First-principles data

compound & system & method & remark & segregation energy relative to a substitutional site in bulk TiSi$_{2}$ (negative = favorable segregation) [eV] \\
\hline
C on the Si site at the (131) twin boundary in C54 TiSi$_{2}$ & Si-site substitution at a distance of 0.7 Å from the boundary plane, 0.73 nm² per solute atom, lattice parameters ordered a < b < c & r²SCAN & not checked against measurements; the solute relaxes over 1 Å off that site & -1.52 \\